Calculated properties

Q: What does DFT (r2SCAN) give for WHf2C3 (R-3m)?
A: The formation energy is -0.7 eV/atom.

Q: What does DFT (r2SCAN) give for InTl2SbSe4 (R-3m)?
A: The formation energy is -0.5 eV/atom.

Task: estimate the hybrid DFT (HSE06) result for Hf4WO11 (C2).
Answer: formation energy -3.2 eV/atom

Q: What does r²SCAN+rVV10 give for In5AuTe8 (P-42m)?
A: The formation energy is -0.4 eV/atom.

Q: What does DFT (r2SCAN) give for ordered Sn0.25Ge0.25Si0.5 (I-42d)?
A: The formation energy is 0.1 eV/atom.

Q: What does r²SCAN+rVV10 give for SnAl3KP4 (P3m1)?
A: The formation energy is -0.6 eV/atom.

Task: estimate the r²SCANh result for GaVO4 (P2/c).
Answer: formation energy -2.3 eV/atom

Q: What does HSEsol give for MgThAsN (P4/nmm)?
A: The formation energy is -1.4 eV/atom.

Task: estimate the DFT (r2SCAN) result for Cu3Mg2Li (P6_3/mmc).
Answer: formation energy -0.1 eV/atom

Task: estimate the r²SCAN+rVV10 result for SnGa2MgAs4 (I-42m).
Answer: formation energy -0.4 eV/atom

Q: What does r²SCAN+rVV10 give for Y15Bi4Mg5AsSe15 (Pmm2)?
A: The formation energy is -1.6 eV/atom.

Task: estimate the DFT (r2SCAN) result for ordered In0.5Ga0.5Pb (P4/nmm).
Answer: formation energy 0.1 eV/atom

Q: What does r²SCAN+rVV10 give for ordered BaAlGe0.75Si0.25 (P6_3/mmc)?
A: The formation energy is -0.6 eV/atom.

Q: What does r²SCAN+rVV10 give for GeSeS (Pmm2)?
A: The formation energy is -0.3 eV/atom.

Q: What does DFT (r2SCAN) give for Co4Hf3MgSb4 (P-43m)?
A: The formation energy is -0.5 eV/atom.

Task: estimate the rev-vdW-DF2 result for SiSe (Cmcm).
Answer: formation energy 0.0 eV/atom

Q: What does r²SCAN+rVV10 give for HfTe2O8 (P2_1)?
A: The formation energy is -1.8 eV/atom.

Q: What does hybrid DFT (HSE06) give for LaAc2BiThO4Te (P4/nmm)?
A: The formation energy is -3.0 eV/atom.

Task: estimate the r²SCAN+rVV10 result for Bi3Pb (R-3m).
Answer: formation energy 0.0 eV/atom

Task: estimate the DFT (r2SCAN) result for Ti2InN (P4/nmm).
Answer: formation energy -1.1 eV/atom

Task: estimate the HSE06+D3 result for LiAlTe2O6 (R3).
Answer: formation energy -1.7 eV/atom

Task: estimate the r²SCAN+U result for V2Hf2O9 (Cmce).
Answer: formation energy -3.0 eV/atom

Q: What does DFT (r2SCAN) give for KSbP2S6 (P2_1)?
A: The formation energy is -0.6 eV/atom.

Q: What does DFT (r2SCAN) give for Tl2Si2O5 (Pbcn)?
A: The formation energy is -2.3 eV/atom.

Task: estimate the DFT (r2SCAN) result for AlAuO2 (R-3m).
Answer: formation energy -2.1 eV/atom

Q: What does r²SCAN+rVV10 give for DyNaS2 (R-3m)?
A: The formation energy is -2.2 eV/atom.

Task: estimate the DFT (r2SCAN) result for MnTi (Pm-3m).
Answer: formation energy -0.1 eV/atom

Task: estimate the hybrid DFT (HSE06) result for SrB6O4N4 (C2/c).
Answer: formation energy -2.0 eV/atom

Q: What does DFT (r2SCAN) give for CuPN2 (R-3m)?
A: The formation energy is -0.1 eV/atom.

Q: What does r²SCAN+rVV10 give for Ge2AsTe (R-3m)?
A: The formation energy is 0.1 eV/atom.

Task: estimate the DFT (r2SCAN) result for Ga4Si3P4N12 (P-43n).
Answer: formation energy -0.9 eV/atom

Task: estimate the DFT (r2SCAN) result for In3Mg3Pb3Na2KSe12 (Imma) (no spin).
Answer: formation energy -1.0 eV/atom